Simulation summary

Task: estimate the r²SCAN result for V3C2 (Cmcm).
Answer: G 173 GPa and modulus of elasticity 433 GPa